| Compound | Space group | Functional | Remark | Mixing energy relative to Cr$_{3}$Si and Cr$_{3}$Sn in the Pm-3n structure [meV atom⁻¹] |
|---|---|---|---|---|
| ordered Cr$_{3}$Sn$_{0.25}$Si$_{0.75}$ | Fm-3 | OFR2 | doubtful: it includes the strain energy of another functional's geometry | 8.921 |
| ordered Cr$_{3}$Sn$_{0.5}$Si$_{0.5}$ | Pm-3 | OFR2 | doubtful: it includes the strain energy of another functional's geometry | 22.54 |